DFT results

hexagonal gallium mononitride, Mo_i defect, charge +1, spin 1/2, about C3v symmetry, nucleus: Ga with 4 N at 1.92 to 2.00 Å and 1 Mo at 2.69 Å, 2.69 Å from the atom with the most spin, mean of 3 alike by PBEsol on HSE06 geometries (remark: the isotropic part lacks core polarization) → isotropic hyperfine parameter a(⁶⁹Ga) 9.30 MHz, b(⁶⁹Ga) (axial hf term, A∥ = a + 2b) -0.82 MHz